formula; space group; system; functional; remark; result
rutile O2Ti; P42/mnm; Ru atom occupying a Ti lattice site (Ru_Ti), charge -1, spin 1/2, about D2h symmetry, nucleus: O with 2 Ti at 1.93 to 1.94 Å and 1 Ru at 2.00 Å, 2.0 Å from the atom with the most spin, mean of 2 alike; DD-PBE0 on HSE06 geometries; -; "¹⁷O isotropic hyperfine coupling constant 1.87 MHz; ¹⁷O dipolar hyperfine coupling T (A∥ = a_iso + 2T) -6.34 MHz; ¹⁷O C_Q -3.01 MHz; local spin population from Voronoi analysis 0.044 electrons"
O_i near the a-HfO2/a-InGa3Zn2O8 interface; -; 0.2 Å from interface 1 inside amorphous InGa3Zn2O8, coordinated by 1 Hf + 1 O + 1 Zn in the 0 charge state and by 1 Hf + 1 In + 1 Zn in the -2 state; r2SCAN meta-GGA; "one site in one model; a metastable level in HSE06; the glass itself may hold the carrier; includes a wider rearrangement of the stack; the defect moves or rebonds away from this site; not converged with the cell's size; its depth differs with its charge; the same calculation in HSE06 missed its lab check"; E_t − E_v (-1/-2), a-InGa3Zn2O8 0.91 eV
bare (100)-oriented germanium surface with asymmetric dimers in a primitive (2×2) pattern; -; "C atom (bonded to 3 H and C; one of 4 alike) of intact adsorbed SiH3(NiPr2), adsorption density 0.78 nm⁻²"; r²SCAN ΔSCF on r²SCAN+rVV10 geometries; not checked against measurements; "C 1s core-level shift with respect to C bound to 3 H and another C in gaseous SiH3(NiPr2) -0.20 eV; initial-state C 1s CLS vs. C with 3 H and one C as nearest neighbors in SiH3(NiPr2) vapor 0.89 eV; relaxation contribution to the C 1s chemical shift, referenced to carbon bonded to 3 H and one C in the free SiH3(NiPr2) molecule -1.09 eV"
Ga-vacancy defect near the interface of a pseudomorphically strained Al0.5Ga0.5N epilayer on GaN(0001); -; 3.6 Å into the GaN from interface 1 (Ga-face (0001) GaN against Al0.5Ga0.5N), site bonded to 4 N; r2SCAN meta-GGA; "one site in one model; a metastable level in HSE06; the defect moves or rebonds away from this site; the same calculation in HSE06 missed its lab check"; ε(+3/+2) − E_VBM, GaN 0.35 eV
O diffusion along the coincidence interface of Ru(0001) with TiN(001); -; periodic interface cell with 16:11 surface cells, 4.3° between the lattices, TiN strain 3.1% × -0.2%; RPBE; "the same calculation in r2SCAN missed its lab check; an idealized interface"; segregation energy relative to the most stable site in bulk Ru (negative = favourable) -2.22 eV
C_Ga substitutional defect near the Al2O3/GaN(0001) interface; -; 3.3 Å deep in GaN, interface 1, Ga-face (0001) GaN/Al2O3; HISS; "one site in one model; a metastable level in HSE06; includes a wider rearrangement of the stack; involves a charge at which the stack's own anions bond to each other; an unsure charge correction; the same calculation in HSE06 missed its lab check"; ε(+3/+2) − E_VBM, GaN 3.01 eV
α-quartz GeO2; P3121; interstitial Si; r²SCAN with HSE06 band edges; "a lower state may be missing; an unsure finite-size correction; the host's gap may be too narrow; the carriers probably lie mostly on the host's atoms; the guest may have taken a host atom's site"; "(+4/+3) thermodynamic transition level above the valence band edge 0.97 eV; (+4/+3) thermodynamic transition level below the conduction band edge 4.51 eV"
amorphous mixed oxide of indium, gallium and zinc in the atomic proportions 5:1:6; -; "O atom (bonded to 1 In and 2 Zn; 2.83 Å from the defect) at an O vacancy holding one H (charge -1; as H on metal; the missing O was bonded to 3 In and 1 Ga; nearest metals In at 2.2 Å, In at 2.6 Å, Ga at 2.7 Å, In at 2.8 Å and In at 3.3 Å)"; r2SCAN meta-GGA; "such values missed their lab check; a learned potential made the glass; it may ionize in a larger cell; metals trap two of the electrons, and in HSE06 such forms are almost never as stable as charge +1"; "oxygen-17 quadrupolar coupling C_Q 4.10 MHz; quadrupolar asymmetry 0.68"
aqueous GeH2(SiH3)-SiH3 + F⁻ reaction (Ge–Si cleavage, SiGe cluster model); -; no added explicit water, 1 mol L⁻¹ etchant, direct reaction path bypassing any adduct; ωB97M-V/SMD//B3LYP-D4; "this method missed its lab check; with so few waters the separated reactants lie too high, so the etchant seems too reactive"; "electronic energy ΔE of the prereaction complex referenced to the free reactants -2.8 kJ/mol; electronic energy of the post-reactive complex measured from the reactants at infinite separation 66.7 kJ/mol"
CoCp2 adsorbed on a free monolayer of WSe2; -; associative (non-dissociative) adsorption at 0.66 nm⁻²; RPBE-D3//r²SCAN+rVV10; "not checked against measurements; the gap nearly closes, so it's sensitive to the cell and method"; adsorption energy, defined as E(adsorbate/surface) − E(surface) − E(free adsorbate) -0.60 eV
monoclinic HfO2; P21/c; Sr on Hf's site next to a vacancy of O, on the O site with 3 Hf neighbours at a mean 2.08 Å, net spin 0 μB at charge 0 and 1 μB at charge -1; HISS + one-dimensional multiphonon theory with HSE06 coupling; "from an extrapolated curve; such values missed their lab check badly, and real capture can be far faster"; direct nonradiative multiphonon electron capture cross section at T = 300 K, initial charge state 0 1.2e-14 cm²
C; Fd-3m; B on C's site next to Sn on C's site, charge 0, spin 1/2, about C3v symmetry, nucleus: B with 3 C at 1.54 Å and 1 Sn at 1.94 Å, part of the defect and with the most spin; PBEsol on HSE06 geometries; -; "isotropic ¹¹B hyperfine coupling constant 66.7 MHz; dipolar hyperfine coupling T of ¹¹B (A∥ = a_iso + 2T) 27.0 MHz; e²qQ/h for ¹¹B 1.93 MHz; local spin population from Voronoi analysis 0.319 electrons"